First-principles data

- ordered MoS1.25Se0.75 (space group P3m1): optB88-vdW (remark: doubtful: the gap is so narrow that the bands may be inverted) hole mass (harmonic mean over directions) 0.940 m_e
- wurtzite boron nitride, biaxially strained by +1.5% in the (0001) plane: PBE hole mass (harmonic mean over directions) 0.704 m_e, energy relative to the unstrained cell 8.286 meV/atom, mean in-plane stress, positive in tension 14.57 GPa